{"compound": "amorphous InGaZnO4 (cooled at 270 K/ps)", "system": "O atom (bonded to 1 In and 3 Ga; 2.94 Å from the defect) at interstitial H (charge -1; as H on metal; nearest metals Zn at 1.6 Å, In at 1.9 Å, Zn at 2.9 Å, In at 3.1 Å and Ga at 3.2 Å)", "method": "LAK on r²SCAN geometries", "remark": "such values missed their lab check; a learned potential made the glass; usually not the lowest form at this charge", "quadrupole coupling C_Q of ¹⁷O [MHz]": 0.89}